According to r²SCAN, Li₂Ga₂Se₃S in Fmm2, no. 42 has a hole mass (harmonic mean over directions) of 0.571 m_e.
According to r²SCAN, Ta₄Co₅P₅ in I4̄, no. 82 (at p = 4 GPa) (remark: doubtful) has a hole mass (harmonic mean over directions) of 2.771 m_e.
At the OFR2 level, PbGe₄O₉ (lead tetragermanate) in C2, no. 5 (remark: doubtful) shows a hole mass (harmonic mean over directions) of 3.215 m_e.
At the LAK level, HfRe₂S₃Se₂Te in Cm, no. 8 ((001) in-plane biaxial strain of -2.4%) shows a hole mass (harmonic mean over directions) of 1.535 m_e.
According to r2SCAN+D3(BJ), C2H8BrN in C2/m (on the lattice of C2H8IN) (remark: doubtful) has a hole mass (harmonic mean over directions) of 2.698 m_e.
According to GGA-PBEsol, RbIBr2 in R-3m (+2.4% uniaxial strain along [0001]) has a hole mass (harmonic mean over directions) of 1.939 m_e, an energy relative to the unstrained cell of 0.768 meV/atom and a uniaxial stress, positive in tension of 0.196 GPa.
At the GGA-PBEsol level, MgHfTiO₅ in Cmc2₁, no. 36 ((001) in-plane biaxial strain of +0.8%) shows a hole mass (harmonic mean over directions) of 1.026 m_e, an energy relative to the unstrained cell of 1.552 meV/atom and a mean in-plane stress, positive in tension of 2.812 GPa.
According to HSE, SiO2 in Cc (remark: doubtful) has a hole mass (harmonic mean over directions) of 2.364 m_e.